According to PBEsol, MgCoNi₂C (P4/mmm, No. 123) has a resistivity at 300 K of 69.7 μΩ cm.